When a Si atom (bonded to 1 F at 1.61 Å, 2 O at 1.63 Å and 1 Si at 2.32 Å; bonded to the added F; 1.3 Å into the amorphous SiO2 from the interface) at a Si dangling bond (backed by two O and one Si) with added F (charge 0; 1.6 Å into the amorphous SiO2 from the interface) in a stack of SiO2 layer on the (111) surface of silicon is calculated with HSE06 ΔSCF (remark: atoms' shifts narrowly missed their lab check; one small model of the interface; the frozen core made Si's shifts 12% too large in test molecules; includes this model's interface dipole), the Si 2p binding energy shift with respect to the average in the interior of defect-free silicon is 3.09 eV.

We ran r2SCAN ΔSCF on HSE06 geometries on a Si atom (bonded to 4 C at 1.84 to 1.92 Å; bonded to the added C; 5.7 Å into the 4H-SiC from the interface at the Si face (0001) of 4H-SiC) at interstitial C (charge +2; 6.8 Å into the 4H-SiC from the interface at the Si face (0001) of 4H-SiC) in a stack of SiO2 on the polar faces of 4H-SiC (remark: atoms' shifts narrowly missed their lab check; one small model of the interface; the frozen core made Si's shifts 12% too large in test molecules) and found that its ΔBE (Si 2p, same atom, with defect minus without) is 1.30 eV.